Task: estimate the r2SCAN result for Ti2PtAl (P4/mmm).
Answer: computed band-gap energy 0.00 eV